DFT results

Formula; Symmetry; Method; Result
In₂TlSc₃Te₆; C2/m; DFT-r2SCAN; "average distance from In to its 6 nearest neighbors 3.387 Å; average distance from Tl to its 6 nearest neighbors 3.406 Å"
InYSi₂O₇; C2; DFT-r2SCAN; "average distance from In to its 6 nearest neighbors 2.178 Å; average distance from Y to its 6 nearest neighbors 2.277 Å"
V₂GaInO₈; C2/m; DFT-r2SCAN; "average distance from In to its 6 nearest neighbors 2.170 Å; average distance from Ga to its 6 nearest neighbors 1.981 Å"
In5Cl2Br3; C2/m; DFT-r2SCAN; average distance from In to its 6 nearest neighbors 3.264 Å
InYSb₂S₈; C2/m; r2SCAN+D3(BJ); "average distance from In to its 6 nearest neighbors 2.644 Å; average distance from Y to its 6 nearest neighbors 2.712 Å"
InTlCl₄Br₂; P1; HSE06+D3; average distance from In to its 6 nearest neighbors 2.584 Å
In₆S₂Se₂Te₅; C2/m; r2SCAN+D3(BJ); average distance from In to its 6 nearest neighbors 2.903 Å
In₂Si₂O₇; C2/m; DFT-r2SCAN; average distance from In to its 6 nearest neighbors 2.180 Å